DFT results

DFT-LDA run on tetragonal Ti2Fe4SnC in P4/mmm, pressure: 5 GPa finished: relative volume change = -1.903 %
DFT (PBE) run on Li2Mg4CoAu in R-3m, +1.2% uniaxial strain along [0001] finished: density of states within about 0.2 eV of the Fermi energy = 0.530 states/eV per atom
EAM (force field) run on orthorhombic TiMo2 in Fmmm, under uniaxial strain of +1% in the [010] direction finished: mean atomic volume = 16.3 Å^3/atom
DFT (PBE) run on β-tin Ge finished: density of states within about 0.2 eV of the Fermi energy = 0.414 states/eV per atom, Fermi velocity averaged over the Fermi surface = 13.21 10⁵ m/s, energy relative to the lonsdaleite phase = 212.2 meV atom⁻¹
DFT (PBEsol) run on MgCdCl4, 2D sheet, uniaxial ΔL/L_0 = +4% along the in-plane direction orthogonal to a shortest lattice vector finished: resulting in-plane strain in the transverse direction = -1.055 %
LAK run on ilmenite CdTiO3 finished: electron effective mass m* = 2.05 mₑ
DFT (PBEsol) run on CoCuAl3 in P3m1, -2% biaxial strain in the (11-20) plane finished: mean atomic volume = 13.4 Å^3/atom
DFT (PBEsol) run on cubic Cd3In in Pm-3m finished: density ρ = 8.532 g/cc, mean nearest-neighbour (NN) spacing = 3.145 angstrom, a-axis length = 4.448 angstrom, mean Cd-site bond distance (CN = 12) = 3.145 angstrom